{"compound": "Gd8MnGa7O24", "space_group": "P2_1/c, monoclinic", "method": "r²SCAN", "B_0 [GPa]": 192}
{"compound": "LaCeSn6", "space_group": "Fm-3m, cubic", "method": "r²SCAN", "computed energy band gap [eV]": 0.00}
{"compound": "YIr2Si2", "space_group": "I4/mmm, tetragonal", "system": "neutral missing yttrium atom (VY), yttrium chemical potential at its upper limit", "method": "r²SCAN", "formation enthalpy [eV]": 4.28}
{"compound": "TiFePt2", "space_group": "Pmmn, orthorhombic", "system": "neutral missing iron atom (VFe)", "method": "r²SCAN", "total magnetic moment difference (cell with one vacancy minus perfect cell) [μB]": -2.86}
{"compound": "Ba11Ca6MgB12N24", "space_group": "Cm", "method": "r2SCAN+rVV10", "formation energy per atom [eV atom⁻¹]": -1.32}
{"compound": "Tb5Ag2Sb", "space_group": "Fmmm", "system": "(111) surface", "method": "r2SCAN+rVV10", "surface energy γ [J/m²]": 1.11}
{"compound": "Ba3HfO5", "space_group": "I4/mcm", "method": "an estimate of Ce³⁺'s light (r2SCAN+U ΔSCF and a learned potential's force constants)", "remark": "in a strongly distorted host", "predicted Stokes shift ΔS of the Ce³⁺ activator [eV]": 0.83, "predicted full width at half maximum of each of the two Ce³⁺ emission sub-bands at 300 K [meV]": 363}
{"compound": "KBiO3", "space_group": "R-3", "measured": "KBiO3 (phase not stated): band gap = 2.04 eV", "method": "HSEsol", "computed E_g^dir [eV]": 3.01, "computed band gap with SOC [eV]": 2.91, "crystal density [g cm⁻³]": 5.95, "energy relative to competing phases [meV per atom]": -58}
{"compound": "Nb2CoAl3", "space_group": "R-3m, rhombohedral", "method": "r²SCAN", "crystal density [g cm⁻³]": 6.07, "energy relative to competing phases [meV per atom]": 10, "energy of cohesion [eV atom⁻¹]": 5.19, "total DOS at the Fermi energy [per eV per atom]": 0.50}
{"compound": "Rb6OCl4", "space_group": "R-3c, rhombohedral", "method": "r²SCAN", "formation energy per atom [eV atom⁻¹]": -1.92}
{"compound": "Ti5Re3OsPd", "space_group": "P4mm, tetragonal", "method": "r²SCAN", "computed energy band gap [eV]": 0.00}
{"compound": "MgTi3Zn2Ga10", "space_group": "P4/mmm", "method": "r²SCAN", "net magnetization [μ_B/atom]": 0.00}
{"compound": "BaSr2La2YTe6", "space_group": "P-4m2, tetragonal", "method": "r2SCAN+rVV10", "lowest optical phonon frequency at Γ [cm⁻¹]": 25, "highest Γ-point phonon frequency without LO–TO splitting [cm⁻¹]": 161}
{"compound": "Pr8CoV3O16(AsO4)4", "space_group": "Cm, monoclinic", "method": "HSE06", "remark": "4f levels left out", "computed energy band gap [eV]": 2.83}
{"compound": "RbNaLiTlF6", "space_group": "P2_1, monoclinic", "method": "r²SCAN", "separation between the self-trapped electron level and the bottom of the conduction band [eV]": 3.18, "self-trapping energy of the electron polaron [eV]": 1.32, "energy gain from electron self-localization on a metal or metalloid atom [eV]": 1.32}
{"compound": "NbAl12", "space_group": "R-3", "system": "(4-3-11) surface", "method": "RPBE", "N adsorption energy (RPBE) [eV]": -1.25}